Computed values

elementary step SiH$_2$I$_2$* → SiHI$_2$* + H* on the Ni/Si-terminated NiSi(111) surface precovered by 1.3 iPr-amd nm⁻², 1.54 nm² cell, iPr-amd: N,N'-diisopropylacetamidinate / RPBE//rev-vdW-DF2 (remark: an adsorbed state may be short-lived; the reactant is unbound in this method, so this means little) / activation barrier from the adsorbed reactant 1.01 eV
Sc-doped polar orthorhombic HfO$_2$ (Pca2₁) with Sc on 6.25% of cation sites and charge-compensating vacancies on 1.56% of O sites, Hf$_{30}$Sc$_2$O$_{63}$ SQS supercell, one configuration, matched to the polar phase's (111) plane at -1% biaxial strain, own lowest-energy orientation / DFT-PBEsol (remark: not checked against measurements) / energy relative to the polar Pca21 film -0.6 meV per formula unit
amorphous oxide of Ga and Zn in the atomic ratio 2:1, Zn atom (bonded to 5 O; 2.87 Å from the defect) at interstitial H (charge -1; as a hydroxyl; nearest metals Zn at 2.3 Å, Ga at 2.4 Å, Ga at 2.5 Å, Ga at 2.7 Å and Ga at 2.8 Å) / DFT-r2SCAN (remark: not checked against measurements; a learned potential made the glass; metals trap two of the electrons; includes a lasting rearrangement of the glass; without the cell's charged background, about 0.2 eV higher per unit of positive charge; with the core hole its sign may differ) / initial-state Zn 1s binding-energy shift (relative to its element's mean in the defect-free film) -0.16 eV / initial-state Zn 1s binding-energy shift (relative to the same atom without the defect) 0.01 eV
the aqueous cleavage of the Ge-Si bond of Ge(OH)2-Si on an edge of a ten-atom cage cut from silicon and capped with H, as on a (100) face, with Si elsewhere (a cluster model of SiGe) by water, 3 further explicit waters, in pure water, direct path with no adduct / r²SCAN-D4/SMD//B3LYP-D4 (remark: this method missed its lab check; the change with temperature is unreliable; rough, as its top isn't a saddle; ωB97M-V's barriers for Ge and SiGe are far above those from measured etch rates) / log10 of the Eyring rate per bond in s⁻¹ (80 °C, in pure water) -6.7 / log10 of the Eyring rate per bond in s⁻¹ (160 °C, in pure water) -4.9
aqueous conversion of [Ga(C4H13N3)(H2O)3]³⁺ (octahedral, singlet, ligand bound by 3 amine N) to [Ga(C4H14N3)(OH)(H2O)3]³⁺ (octahedral, singlet, ligand bound by 2 amine N, protonated at amine N), balanced by liquid water; ligand, in any protonation state: diethylenetriamine / r²SCAN-D4/SMD//B3LYP-D4 with no outer waters (remark: not checked against measurements) / standard Gibbs energy change at 25 °C -5.4 kJ/mol
third transition state for Si–N bond breaking in silicon nitride wet etching by aqueous H$_3$PO$_4$ (cluster model SiF$_3$-N(SiH$_3$)$_2$), 2 further explicit waters, etchant at 1 mol/L, associative path; at this point: 2 H transfers / B3LYP-D4/C-PCM / Si-N distance (bond to the leaving group) 1.795 Å / magnitude of the imaginary frequency 767 cm-1
otherwise uncovered germanium (001) surface with 2×1 periodicity, reaction I* + H* → HI(g) (recombinative desorption) at the two atoms of one dimer (Ge-I and Sn-H), 2.56 nm² simulation cell / r²SCAN+rVV10 / I-H distance at the transition state (a bond that the reaction forms) 1.65 Å / Sn-H distance at the transition state (a bond that the reaction breaks) 2.82 Å / Ge-I distance at the transition state (a bond that the reaction breaks) 2.93 Å / lower bound on the transition state's imaginary frequency 32 cm-1
Cl-terminated Si$_{0.5}$Ge$_{0.5}$(100)-(2×1) (one Cl per dimer atom), C atom (in C2H5; bonded to 3 H and C) of reacted ZnEt2 (split into C2H5ClZn (with Cl from the slab, on Cl) and C2H5 (on Ge)), at a coverage of 0.82/nm² / r²SCAN+rVV10 (remark: one random arrangement of the alloy; other products may be lower) / bond length C-H 1.09 Å / bond length C-C 1.52 Å / height above the adsorbate-free surface's top heavy atom 0.9 Å